Computed values

[r2SCAN ΔSCF on r2SCAN+rVV10 geometries] bare monoclinic HfO2(001), surface Hf atom (bonded to 4 O, and to 2 O of the adsorbate; 0.9 Å below the adsorbate-free surface's top heavy atom) beside intact adsorbed RuO4, coverage 0.95 per nm² (remark: its lab check passed, but had no case like this; the surface is metastable, as it has a lower form; a bond of the surface opens; less sure for a transition metal in a compound): ΔEB(Hf 4f7/2) relative to the substrate line = -0.07 eV, initial-state contribution to the substrate-referenced hafnium 4f7/2 binding-energy shift = -0.23 eV, ΔBE_final(Hf 4f7/2) vs. substrate peak = 0.16 eV